r2SCAN on r2SCAN+rVV10 geometries predicts that intact adsorbed SiH4 on NiAl(110) (clean surface) (coverage 1.08 × 10¹⁴ cm⁻²) (remark: partly dissociated, with a bond stretched by over 18%) has a work function after adsorption of 4.60 eV.
r2SCAN on r2SCAN+rVV10 geometries gives intact adsorbed C2H4 on clean Ru(0001) surface (coverage 0.99 × 10¹⁴ cm⁻²) a work function after adsorption of 4.48 eV.
r2SCAN on r2SCAN+rVV10 geometries gives reacted Hf(NMe2)4 (split into C8H23HfN4 (on W) and H (on W)) on clean W(110) surface (coverage 0.88 × 10¹⁴ cm⁻²) (remark: other products may be lower) a work function after adsorption of 3.24 eV.
r2SCAN on r2SCAN+rVV10 geometries predicts that intact adsorbed tBuNH2 on bare RuAl(110) (coverage 1.00 per nm²) has a work function after adsorption of 3.55 eV.
r2SCAN on r2SCAN+rVV10 geometries gives intact adsorbed hexafluoroacetylacetone (enol) on clean Ir(111) surface (coverage 0.98 × 10¹⁴ cm⁻²) a work function after adsorption of 5.69 eV.
r2SCAN on r2SCAN+rVV10 geometries gives reacted AlEt3 (split into C4H10Al (on Mo) and C2H5 (on Mo)) on clean Mo(110) surface (coverage 0.89 × 10¹⁴ cm⁻²) (remark: other products may be lower) a work function after adsorption of 3.86 eV.
r2SCAN on r2SCAN+rVV10 geometries predicts that intact adsorbed H2O on TiN(100) (clean surface) (coverage 0.86 × 10¹⁴ cm⁻²) has a work function after adsorption of 2.57 eV.
r2SCAN on r2SCAN+rVV10 geometries gives intact adsorbed AlMe2(OiPr) on clean Rh(111) surface (coverage 1.01 × 10¹⁴ cm⁻²) (remark: partly dissociated, with a bond stretched by over 18%; at best metastable, as a reacted form is lower) a work function after adsorption of 4.30 eV.
r2SCAN on r2SCAN+rVV10 geometries gives intact adsorbed W(CO)6 on bare C54-TiSi2(001) (coverage 0.64 per nm²) (remark: the thin slab distorts; the surface is metastable, as it has a lower form; at best metastable, as a reacted form is lower) a work function after adsorption of 4.75 eV.
r2SCAN on r2SCAN+rVV10 geometries gives intact adsorbed GeH2 on clean Cu(111) surface (coverage 1.14 × 10¹⁴ cm⁻²) (remark: at best metastable, as a reacted form is lower) a work function after adsorption of 4.81 eV.